Q: What does r²SCAN+U give for monoclinic Rb₃UI₂Cl₆ in C2/m, monoclinic?
A: The computed smallest valence-to-conduction band separation at the same k-point is 0.89 eV and the computed band gap in the presence of spin-orbit coupling is 0.55 eV.

Q: What does HSE06 give for monoclinic AcScGeO₅ in C2/c, monoclinic?
A: The computed smallest valence-to-conduction band separation at the same k-point is 5.34 eV, the computed band gap in the presence of spin-orbit coupling is 5.33 eV and the computed direct band gap with SOC is 5.33 eV.

Task: estimate the HSE06 result for monoclinic Be₂(BO₃)(OH)·H₂O in Cc, monoclinic.
Answer: computed smallest valence-to-conduction band separation at the same k-point 7.57 eV and computed band gap in the presence of spin-orbit coupling 7.52 eV

Q: What does HSE06 give for MgNiF5 in C2/c?
A: The computed smallest valence-to-conduction band separation at the same k-point is 3.55 eV.